{"formula": "bare Mo(110) surface versus an amorphous Si3N4 surface with 4.3 NH2 per nm² and 4.3 NH per nm²", "case": "initial uptake of bis(cyclopentadienyl)dihydridomolybdenum after the inhibitor bis(dimethylamino)dimethylsilane (100 Pa; a layer with a one-molecule gap in each cell wherever it stays), precursor at 10 Pa", "xc": "transition-state theory on rev-vdW-DF2//r2SCAN+rVV10 (no better than guessing on published processes)", "remark": "this method missed its lab check on sticking probabilities; first steps on ideal surfaces, not a film's selectivity; one patch of a glass that a learned potential made; the slab has a lower form; this approach missed its lab check on selectivity; uptake on Mo(110) may be too high", "log10[uptake rate on Mo(110) / uptake rate on Si3N4] at 150 °C": 21.3, "log10[uptake rate on Mo(110) / uptake rate on Si3N4] at 250 °C": 18.3, "log10[uptake rate on Mo(110) / uptake rate on Si3N4] at 350 °C": 16.2}